Simulation summary

Σ39 (752)[-111] symmetric tilt grain boundary in CsCl-type IrAl / PBEsol (remark: not checked against measurements) / W_sep 3.35 J m⁻²
Σ61 (650)[001] symmetric tilt grain boundary in fcc Al / RPBE (remark: not checked against measurements) / W_sep 1.54 J m⁻²
the (11-23) twin boundary in corundum Al2O3 / HSE06 (remark: not checked against measurements; the cut leaves faces that lie above the crystal's plain ones) / W_sep 2.72 J m⁻²
Σ5 (001) twist grain boundary in CsCl-type RuAl / r2SCAN (remark: not checked against measurements; a lower structure may exist; the work of separation may be too high) / W_sep 3.80 J m⁻²
Σ93 (825)[11-2] symmetric tilt grain boundary in fcc Rh / r2SCAN (remark: not checked against measurements) / W_sep 3.88 J m⁻²
the Σ11 (77-1)/(-5-57)[1-10] asymmetric tilt grain boundary in fcc Ag / PBEsol (remark: not checked against measurements; a lower structure may exist; the work of separation may be too high; may not be converged; may depend on the cell's size) / W_sep 1.78 J m⁻²
O-decorated interface (15.5 O/nm²) between two (110)-oriented C11b MoSi2 crystals, listed from the bottom up, close-packed rows parallel / RPBE (remark: the same calculation in r2SCAN missed its lab check; an idealized interface; the parted faces rebuild; a small or negative work is unsure; a lower structure may exist) / work of separation at the weakest cut -0.07 J m⁻²
junction of two fcc Ir(111) electrodes with 12.1 N atoms per nm² between them, listed from the bottom up, close-packed rows parallel, the two leads aligned / RPBE (remark: the same calculation in r2SCAN missed its lab check; an idealized interface) / work of separation at the weakest cut 1.18 J m⁻²
Σ33(714) symmetric tilt grain boundary with a [11-2] tilt axis in BCC Ta / PBEsol (remark: not checked against measurements; may depend on the cell's size) / W_sep 4.25 J m⁻²
bcc W(110)/B/bcc W(110) junction with 3.5 B atoms per nm², listed from the bottom up, close-packed rows parallel / RPBE (remark: the same calculation in r2SCAN missed its lab check; an idealized interface) / work of separation at the weakest cut 5.59 J m⁻²
(301)[010] STGB in β-Sn / RPBE (remark: not checked against measurements; the work of separation may be too high; may depend on the cell's size) / W_sep 0.54 J m⁻²
hcp Ru (50-52)[1-210] symmetric tilt grain boundary / RPBE (remark: not checked against measurements) / W_sep 4.15 J m⁻²
O at 7 atoms per nm² sandwiched by MnP-type NiSi(010) on either side, listed from the bottom up, close-packed rows parallel / RPBE (remark: the same calculation in r2SCAN missed its lab check; an idealized interface) / work of separation at the weakest cut 1.32 J m⁻²
the (22-41)[1-100] symmetric tilt grain boundary in AlB2-type TiB2 / r2SCAN (remark: not checked against measurements) / W_sep 5.51 J m⁻²
L1_2 Al3Sc(111) homojunction at an interfacial N coverage of 3.5 atoms nm⁻², listed from the bottom up, close-packed rows parallel, the two leads twinned / RPBE (remark: the same calculation in r2SCAN missed its lab check; an idealized interface) / work of separation at the weakest cut 1.95 J m⁻²
the Σ31 (651)[-111] symmetric tilt grain boundary in fcc Cu / r2SCAN (remark: not checked against measurements) / W_sep 2.97 J m⁻²
Σ9 (111)/(-1-15)[1-10] asymmetric tilt grain boundary in rock-salt HfN / r2SCAN (remark: not checked against measurements; a lower structure may exist) / W_sep 3.01 J m⁻²
(10-13) twin boundary in WC-type TaN / PBEsol (remark: not checked against measurements) / W_sep 4.79 J m⁻²
Σ97 (978)[11-2] symmetric tilt grain boundary in bcc Mo / PBEsol (remark: not checked against measurements) / W_sep 4.70 J m⁻²
the bcc Mo(110) / 7.1 F atoms per nm² / bcc W(110) junction, listed from the bottom up, strained by up to 0.3%, close-packed rows parallel / PBEsol (remark: the same calculation in r2SCAN missed its lab check; an idealized interface) / work of separation at the weakest cut 2.48 J m⁻²
the (11-21)[1-100] symmetric tilt grain boundary in hcp Hf / RPBE (remark: not checked against measurements) / W_sep 3.23 J m⁻²
the Si-terminated fluorite NiSi2(111) / 8 F atoms per nm² / Si-terminated fluorite NiSi2(111) junction, listed from the bottom up, close-packed rows parallel, the two leads twinned / RPBE (remark: the same calculation in r2SCAN missed its lab check; an idealized interface; a small or negative work is unsure; a lower structure may exist) / work of separation at the weakest cut 0.03 J m⁻²
C54-TiSi2(001)/C54-TiSi2(001) interface containing N at an areal density of 11.9 × 10¹⁴ atoms/cm², listed from the bottom up, close-packed rows parallel, with a the shortest axis and c the longest / RPBE (remark: the same calculation in r2SCAN missed its lab check; an idealized interface; the parted faces rebuild) / work of separation at the weakest cut 1.00 J m⁻²
Σ83 (119)[1-10] symmetric tilt grain boundary in rock-salt TiC / r2SCAN (remark: not checked against measurements; a lower structure may exist) / W_sep 2.34 J m⁻²